Computed values

MgMn3SSe3 (P3m1, trigonal) / DFT (PBEsol) / crystallographic density D_x: 3.928 g/cm3 / mean nearest-neighbor separation: 2.478 angstrom / cell parameter a: 4.116 angstrom / cell length c: 13.20 angstrom / average of the 4 shortest interatomic distances from the Mn site: 2.492 angstrom
SrMoCO2 (P4/mmm) / DFT (r2SCAN) / crystallographic density D_x: 5.829 g/cm3 / mean nearest-neighbor separation: 2.173 angstrom / cell parameter a: 4.010 angstrom / cell length c: 4.032 angstrom / average of the 2 shortest interatomic distances from the C site: 2.016 angstrom
VMnPt4Al2 (P4mm, tetragonal) / DFT (PBEsol) / crystallographic density D_x: 13.71 g/cm3 / mean nearest-neighbor separation: 2.682 angstrom / cell parameter a: 3.946 angstrom / cell length c: 7.311 angstrom / average of the 12 shortest interatomic distances from the V site: 2.728 angstrom
Mg3Hg4Se7 (R3m, rhombohedral), R3m configuration, 29% heteroatomic pairs / hybrid DFT (HSE06) / crystallographic density D_x: 6.020 g/cm3 / mean nearest-neighbor separation: 2.619 angstrom / cell parameter a: 4.311 angstrom / cell length c: 73.43 angstrom
Ba2Y2Sn2O (I4/mmm, tetragonal) / DFT (r2SCAN) / crystallographic density D_x: 5.485 g/cm3 / mean nearest-neighbor separation: 2.861 angstrom / cell parameter a: 4.839 angstrom / cell length c: 18.25 angstrom / average of the 4 shortest interatomic distances from the Sn site: 3.252 angstrom
ordered In0.5Al0.5P0.75Sb0.25 (Cm, monoclinic) / hybrid DFT (HSE06) / crystallographic density D_x: 4.166 g/cm3 / mean nearest-neighbor separation: 2.462 angstrom / cell parameter a: 13.64 angstrom / cell parameter along the b axis: 4.114 angstrom / cell length c: 7.193 angstrom / conventional unit-cell parameter β: 100.2 deg
TiPtGe (P42/mmc, tetragonal) / DFT (r2SCAN) / crystallographic density D_x: 9.715 g/cm3 / mean nearest-neighbor separation: 2.599 angstrom
RuNiAl (Cmcm) / DFT (PBEsol) / crystallographic density D_x: 8.245 g/cm3 / mean nearest-neighbor separation: 2.567 angstrom / cell parameter a: 3.604 angstrom / cell parameter along the b axis: 11.08 angstrom / cell length c: 3.767 angstrom / average of the 14 shortest interatomic distances from the Ni site: 2.750 angstrom
ordered Ta0.5Nb1.5PtSi2 (Cm, monoclinic) / DFT (r2SCAN) / crystallographic density D_x: 10.49 g/cm3 / mean nearest-neighbor separation: 2.477 angstrom / cell parameter a: 8.606 angstrom / cell parameter along the b axis: 5.223 angstrom / cell length c: 7.541 angstrom / conventional unit-cell parameter β: 116.0 deg
ordered GaTe0.5Se0.5 (P-3m1, trigonal) / r²SCAN+D3(BJ) / crystallographic density D_x: 5.240 g/cm3 / mean nearest-neighbor separation: 2.495 angstrom / cell parameter a: 3.917 angstrom / cell length c: 16.50 angstrom / average of the 4 shortest interatomic distances from the Ga site: 2.530 angstrom
TiTaNiGe5 (P4/mmm) / DFT (r2SCAN) / crystallographic density D_x: 8.683 g/cm3 / mean nearest-neighbor separation: 2.704 angstrom / cell parameter a: 3.824 angstrom / cell length c: 8.510 angstrom / average of the 12 shortest interatomic distances from the Ge site: 2.830 angstrom
Cu4ZrSnTe6 (Cm, monoclinic) / DFT (r2SCAN) / crystallographic density D_x: 5.914 g/cm3 / mean nearest-neighbor separation: 2.611 angstrom / cell parameter a: 7.532 angstrom / cell parameter along the b axis: 12.90 angstrom / cell length c: 7.516 angstrom / conventional unit-cell parameter β: 108.9 deg
TiZrSnSe6 (P312) / r²SCAN+rVV10 / crystallographic density D_x: 5.381 g/cm3 / mean nearest-neighbor separation: 2.610 angstrom / cell parameter a: 6.483 angstrom / cell length c: 6.203 angstrom / average of the 6 shortest interatomic distances from the Ti site: 2.584 angstrom
BaSrF2 (R-3m) / DFT (r2SCAN) / crystallographic density D_x: 3.851 g/cm3 / mean nearest-neighbor separation: 2.507 angstrom / cell parameter a: 4.442 angstrom / cell length c: 19.91 angstrom / average of the 2 shortest interatomic distances from the Sr site: 2.440 angstrom
Cs2LiOsC6N6 (Fm-3m, cubic) / DFT (PBEsol) / crystallographic density D_x: 3.366 g/cm3 / mean nearest-neighbor separation: 1.621 angstrom / cell parameter a: 10.69 angstrom / average of the 6 shortest interatomic distances from the Os site: 2.018 angstrom
Mg2Au10AlGa (P-4m2) / DFT (PBEsol) / crystallographic density D_x: 14.06 g/cm3 / mean nearest-neighbor separation: 2.758 angstrom / cell parameter a: 6.807 angstrom / cell length c: 5.392 angstrom / average of the 12 shortest interatomic distances from the Mg site: 3.113 angstrom
TaRuCuPt (Pmmm) / DFT (r2SCAN) / crystallographic density D_x: 15.57 g/cm3 / mean nearest-neighbor separation: 2.637 angstrom / cell parameter a: 3.588 angstrom / cell parameter along the b axis: 3.865 angstrom / cell length c: 4.158 angstrom / average of the 12 shortest interatomic distances from the Cu site: 2.741 angstrom
BaCuO2 (Cmmm) / DFT (PBEsol) / crystallographic density D_x: 6.500 g/cm3 / mean nearest-neighbor separation: 2.135 angstrom / cell parameter a: 5.615 angstrom / cell parameter along the b axis: 11.50 angstrom / cell length c: 3.685 angstrom / average of the 8 shortest interatomic distances from the Ba site: 2.756 angstrom
Ca3Sc2HfO9 (P-3m1, trigonal) / DFT (r2SCAN) / crystallographic density D_x: 4.336 g/cm3 / mean nearest-neighbor separation: 2.152 angstrom / cell parameter a: 5.743 angstrom / cell length c: 7.142 angstrom / average of the 12 shortest interatomic distances from the Ca site: 2.885 angstrom
GaBiS4 (Cmmm, orthorhombic) / DFT (r2SCAN) / crystallographic density D_x: 4.887 g/cm3 / mean nearest-neighbor separation: 2.478 angstrom / cell parameter a: 8.362 angstrom / cell parameter along the b axis: 8.486 angstrom / cell length c: 3.897 angstrom / average of the 3 shortest interatomic distances from the S site: 2.557 angstrom
titanium dinitride (Pnnm, orthorhombic) / DFT (r2SCAN) / crystallographic density D_x: 4.372 g/cm3 / mean nearest-neighbor separation: 1.639 angstrom / cell parameter a: 3.886 angstrom / cell parameter along the b axis: 4.875 angstrom / cell length c: 3.043 angstrom / average of the 6 shortest interatomic distances from the Ti site: 2.094 angstrom
K3SiBr7 (P4/mbm, tetragonal) / DFT (r2SCAN) / crystallographic density D_x: 3.245 g/cm3 / mean nearest-neighbor separation: 2.804 angstrom / cell parameter a: 10.10 angstrom / cell length c: 7.075 angstrom / d_avg (Br site to first-shell neighbours): 3.040 angstrom
Au2HgGeS4 (I-42m) / DFT (r2SCAN) / crystallographic density D_x: 7.247 g/cm3 / mean nearest-neighbor separation: 2.360 angstrom / cell parameter a: 5.695 angstrom / cell length c: 11.24 angstrom / average of the 4 shortest interatomic distances from the Au site: 2.491 angstrom
CdYCu4 (F-43m) / DFT (PBEsol) / crystallographic density D_x: 8.415 g/cm3 / mean nearest-neighbor separation: 2.647 angstrom / cell parameter a: 7.111 angstrom / average of the 16 shortest interatomic distances from the Cd site: 2.979 angstrom